## RuCp2 adsorbed on α-cristobalite SiO2(101) with 4.9 F per nm², coverage 0.61 × 10¹⁴ cm⁻², molecular state
rev-vdW-DF2//r²SCAN+rVV10 results
remark: not checked against measurements
Ead (negative values indicate attraction to the surface): -0.37 eV

## SbMe3 adsorbed on hydroxylated α-Al2O3(0001), with 15.3 bridging OH per nm², coverage 0.73 × 10¹⁴ cm⁻², molecular state
RPBE-D3//r²SCAN+rVV10 results
remark: not checked against measurements
Ead (negative values indicate attraction to the surface): -0.60 eV